compound, space group, system, functional, remark, electron affinity [eV]
AcFBrI, -, atomically thin sheet, r²SCAN+rVV10, doubtful, 2.84
orthorhombic Au2SrSiSe4(010), I222, 15.4 Å film, HSE, -, 3.75
orthorhombic SrO2(100), Cmcm, 7.7 Å film, r²SCAN, -, 1.36
tetragonal InAgGeO4(100), I-4, 10.8 Å film, r²SCAN, -, 6.12
rhombohedral GaNiO3(001), R-3, 8.8 Å film, r²SCAN, -, 5.17
hexagonal WTe2, P-6m2, "atomically thin sheet, 2 layers", r²SCAN+rVV10, -, 3.71
orthorhombic Li2SiO3(110), Cmc2_1, 9.3 Å film, HSE06@PBE, -, 1.21
rhombohedral Pt2HfS6, R-3, "atomically thin sheet, 3 layers", r²SCAN+D3(BJ)-ATM, -, 4.78